{"formula": "Bi₃Sb₅O₄S₈", "sg": "Imm2", "xc": "r2SCAN+D3(BJ)", "enthalpy of formation [eV/atom]": -0.75}
{"formula": "beta1-Cu3Al", "sg": "Fm-3m", "case": "Ge substituting for Al, 1 in 8", "xc": "DFT (PBEsol)", "density of states N(E) averaged over approximately EF ± 0.4 eV [states/eV per atom]": 0.274}
{"formula": "BaAu₃Tl₃", "sg": "Pmmn", "xc": "SevenNet-l3i5 (machine-learned potential)", "enthalpy of formation [eV/atom]": -0.33}
{"formula": "(100)-oriented KO₃I surface", "sg": "P2₁/m", "case": "8.3 Å thick layer", "xc": "HSE06 hybrid DFT", "VBM depth below vacuum [eV]": 7.16}
{"formula": "Lu8O8H7F", "sg": "R3m", "xc": "HSE06 hybrid DFT", "volumetric mass density [g/cm^3]": 9.009, "mean nearest-neighbor separation [Å]": 2.210, "cell length a [Å]": 7.384, "cell parameter along the c axis [Å]": 18.20, "mean F–neighbor distance (10 nearest neighbors) [Å]": 2.485, "mean H–neighbor distance (10 nearest neighbors) [Å]": 2.459}
{"formula": "In4Al3P7", "sg": "R3m", "case": "neutral P vacancy (site 5 of 7), 42-atom cell", "xc": "DFT (PBEsol)", "remark": "doubtful: the moment doesn't fit the electron count, so bands are partly filled on this k-mesh", "computed HOMO-LUMO gap [eV]": 0.000}
{"formula": "Sc₄PAsSb₂", "sg": "P2/m", "case": "substitutional selenium on the arsenic site, 1 out of 4", "xc": "DFT (PBEsol)", "density of states N(E) averaged over approximately EF ± 0.4 eV [states/eV per atom]": 0.272}
{"formula": "Mg₃CrPt₁₂", "sg": "P4/mmm", "case": "substitutional zinc on the magnesium site (site 1 of 2), 1 out of 6", "xc": "r2SCAN meta-GGA", "density of states N(E) averaged over approximately EF ± 0.4 eV [states/eV per atom]": 0.811, "spin polarisation in the vicinity of the Fermi level [%]": 12.16, "net μ_spin per cell [μ_B]": 5.262, "largest atomic spin magnetic moment [μ_B]": 3.126}
{"formula": "Ag2Cu3", "sg": "I4/mmm", "xc": "DFT (PBEsol)", "density of states N(E) averaged over approximately EF ± 0.2 eV [states/eV per atom]": 0.295, "Hill shear modulus [GPa]": 35.17, "E_VRH [GPa]": 97.49, "elastic modulus C11 [GPa]": 186.6, "elastic modulus C12 [GPa]": 106.6, "elastic modulus C13 [GPa]": 138.0}
{"formula": "PH₄Br", "sg": "P4/nmm", "case": "2D sheet, thickness of 2 layers", "xc": "rVV10", "VBM depth below vacuum [eV]": 7.05}
{"formula": "SnHg₃Se₄", "sg": "I4̄2m", "case": "substitutional lithium on the mercury site (site 2 of 2), 1 out of 12", "xc": "HSE06 hybrid DFT", "substitutional energy [eV]": -1.67}
{"formula": "AgCo₄MnSe₈", "sg": "F4̄3m", "xc": "DFT (PBEsol)", "computed energy band gap [eV]": 0.00}
{"formula": "CrB-type NiB", "xc": "PBEsol+DMFT", "largest local d moment surviving at long times in the paramagnet [μ_B]": 0.029, "maximum instantaneous local moment of a d shell [μ_B]": 1.054}
{"formula": "ScCoC₂", "case": "slab model of the (100) surface, ca. 12 Å thick, outermost cobalt exchanged for iron", "xc": "DFT (PBEsol)", "density of states N(E) averaged over approximately EF ± 0.2 eV [states/eV per atom]": 0.322, "spin polarisation in the vicinity of the Fermi level [%]": -25.64, "largest atomic spin magnetic moment [μ_B]": 1.153}
{"formula": "Ba2Pt6AlP", "sg": "R-3m", "case": "(11-20) surface, 9.8 Å film", "xc": "WC", "density of states N(E) averaged over approximately EF ± 0.2 eV [states/eV per atom]": 0.603}
{"formula": "BaCuAlSi₂", "sg": "I4̄m2", "xc": "r2SCAN meta-GGA", "cell length a [Å]": 4.391, "cell parameter along the c axis [Å]": 10.30, "volumetric mass density [g/cm^3]": 4.752, "mean nearest-neighbor separation [Å]": 2.699, "smallest interatomic separation [Å]": 2.512}
{"formula": "(100)-oriented Ti₆RhCu surface", "sg": "I4/mmm", "case": "10.6 Å thick layer", "xc": "HISS", "workfunction [eV]": 4.10}
{"formula": "(110)-oriented SrLaAuGe surface", "sg": "F4̄3m", "case": "5.3 Å thick layer", "xc": "HSE06 hybrid DFT", "CBM depth below vacuum [eV]": 2.45}
{"formula": "WMo", "sg": "Fd-3m", "case": "(111) surface, 14.5 Å film", "xc": "r2SCAN meta-GGA", "computed energy band gap [eV]": 0.00}
{"formula": "RbBaRhF₆", "sg": "F4̄3m", "case": "substitutional chlorine on the fluorine site, Cl doping level: 4.17%", "xc": "r2SCAN meta-GGA", "computed largest spacing between adjacent energy levels near the Fermi level [eV]": 2.507, "computed HOMO-LUMO gap [eV]": 2.507}
{"formula": "Au₄InBiSb₂", "sg": "I4/mmm", "case": "substitutional silver on the bismuth site, 1 out of 4", "xc": "r2SCAN meta-GGA", "remark": "doubtful", "substitutional energy [eV]": 0.44}
{"formula": "(010)-oriented ScHf₅C₆ surface", "sg": "C2/m", "case": "14.7 Å thick layer", "xc": "EV93", "workfunction [eV]": 3.27}
{"formula": "PdPt3Si8", "sg": "C2/m", "xc": "MACE-MPA-0 (machine-learned potential)", "cell volume per atom [Å^3/atom]": 16.3}
{"formula": "(001)-oriented Li₉BiSb₂ surface", "sg": "Immm", "case": "6.9 Å thick layer", "xc": "HSE06 hybrid DFT", "computed direct gap Eg,dir [eV]": 0.935}
{"formula": "SbSe₂", "sg": "C2/m", "case": "2D sheet, 1 monolayer", "xc": "rVV10", "CBM depth below vacuum [eV]": 4.23}
{"formula": "Fe₅Rh", "sg": "C2/m", "xc": "MACE-MPA-0 (machine-learned potential)", "enthalpy of formation [eV/atom]": -0.01}
{"formula": "SrCu₂SnSb₂", "sg": "P3̄m1", "case": "substitutional tellurium on the antimony site, 1 out of 8", "xc": "HISS", "density of states N(E) averaged over approximately EF ± 0.4 eV [states/eV per atom]": 0.156}
{"formula": "(101)-oriented ScV₂Ga₄ surface", "sg": "I4/mmm", "case": "16.0 Å thick layer", "xc": "HSE06 hybrid DFT", "density of states N(E) averaged over approximately EF ± 0.2 eV [states/eV per atom]": 0.436}
{"formula": "Ag₃MnP₂O₈", "sg": "P1̄", "xc": "PBEsol+DMFT", "largest local d moment surviving at long times in the paramagnet [μ_B]": 3.915, "maximum instantaneous local moment of a d shell [μ_B]": 3.984}
{"formula": "(112̄0)-oriented ZnInF₆ surface", "sg": "R3̄", "case": "7.9 Å thick layer", "xc": "HSE06 hybrid DFT", "density of states N(E) averaged over approximately EF ± 0.2 eV [states/eV per atom]": 0.472}
{"formula": "KAuCl₄", "sg": "P2₁/c", "case": "neutral interstitial potassium, 24-atom host supercell, chemical potentials taken from the elemental phases", "xc": "DFT (PBEsol)", "defect formation enthalpy ΔHf [eV]": -2.44}
{"formula": "MgNiO₃", "sg": "R3̄", "xc": "TM", "computed energy band gap [eV]": 1.38}